DFT results

Task: estimate the HSE12s result for ordered Sr₀.₇₅Ca₀.₂₅Br₂ (I4/mmm, no. 139).
Answer: electron effective mass 0.34 electron masses

Q: What does vdW-DF3-opt2 give for Cd2YPO6 (R-3)?
A: The electron effective mass is 0.34 electron masses.

Q: What does rVV10 give for Ba₂SCl₂ (P3̄m1, no. 164)?
A: The electron effective mass is 0.64 electron masses.

Task: estimate the r²SCAN+rVV10 result for AlGaCaS₄ (Cmcm, no. 63).
Answer: electron effective mass 0.49 electron masses

Task: estimate the HSE06 result for Al₄In₂AsPSb₄ (Cm, no. 8).
Answer: electron effective mass 0.13 electron masses

Task: estimate the PBEsol result for La₂SrSe₄ (Fd3̄m, no. 227).
Answer: electron effective mass 0.59 electron masses

Task: estimate the r²SCAN+SOC result for Na2ScInCl6 (R3).
Answer: electron effective mass 3.04 electron masses

Q: What does HSE06 give for ordered Ca₀.₅Sr₀.₅Se₀.₅Te₀.₅ (R3m, no. 160)?
A: The electron effective mass is 0.36 electron masses.

Task: estimate the PBEsol result for AlNaSe₂ (R3̄m, no. 166).
Answer: electron effective mass 0.35 electron masses

Task: estimate the r²SCAN+D3(BJ) result for ScTeBr (C2/m, no. 12).
Answer: electron effective mass 1.16 electron masses

Q: What does LDA give for ordered ZnS₀.₂₅Se₀.₂₅Te₀.₅ (Cm, no. 8)?
A: The electron effective mass is 0.09 electron masses.

Q: What does optB86b-vdW give for AcLaTl2Se2S2 (P2/m) (remark: doubtful)?
A: The electron effective mass is 0.77 electron masses.

Q: What does r2SCAN give for ordered ZnSe₀.₄Te₀.₆ (I4̄m2, no. 119)?
A: The electron effective mass is 0.12 electron masses.

Q: What does r²SCAN+D3(BJ)-ATM give for TiCdK₂O₄ (I4̄, no. 82)?
A: The electron effective mass is 0.70 electron masses.

Task: estimate the r2SCAN result for ScAl2GaN4 (Pmm2).
Answer: electron effective mass 0.54 electron masses

Task: estimate the optB88-vdW result for ScSbSeTe₂ (C2/m, no. 12).
Answer: electron effective mass 0.58 electron masses